Simulation summary

Task: estimate the ωB97X-D3(BJ) result for gaseous Ga(CF3)⁺ (doublet, cation of: (trifluoromethyl)gallium).
Answer: zero-point energy 0.360 eV, lowest harmonic wavenumber 85 cm-1 and highest harmonic wavenumber 1339 cm-1

Q: What does ωB97X-D3(BJ) give for gaseous Sc(SH) (name: (sulfanyl)scandium) (remark: a ground state's spin is unsure)?
A: The zero-point energy is 0.219 eV.

Q: What does ωB97X-D3(BJ) give for gaseous SiCpH⁻ (doublet, rearranged, anion of: (cyclopentadienyl)hydridosilicon)?
A: The zero-point energy is 2.421 eV.

Task: estimate the ωB97X-D3(BJ) result for gaseous CCl4 (name: carbon tetrachloride).
Answer: zero-point energy 0.273 eV, lowest harmonic wavenumber 223 cm-1 and highest harmonic wavenumber 835 cm-1